[r2SCAN+rVV10] TlDySe2 (#166): Pugh ratio (K/G) = 1.70, longitudinal sound velocity = 3.29 km s⁻¹, transverse acoustic velocity = 1.89 km s⁻¹, mean sound velocity vm = 2.10 km s⁻¹, θD = 205 K, minimum lattice thermal conductivity = 0.42 W/m-K
[r²SCAN] ScFeC2 (#129): net magnetic moment μ = 0.0 μ_B/atom
[r2SCAN+rVV10] K4CeY3Te8 (#166): energy above the ground-state hull = 3 meV per atom, cohesive energy (E_coh) = 4.23 eV/atom, volumetric mass density = 4.61 g cm⁻³
[r2SCAN+U] Fr5Ce2F12 (#12): calculated band gap Eg of the nonmetallic spin channel = 4.71 eV